DFT results

PET-OMat-S (machine-learned potential) run on FeLi2O3 in Cmc2_1 finished: volume = 11 Å³/atom
DFT-PBE run on Co3FeNi4 in P2/m finished: volume = 11 Å³/atom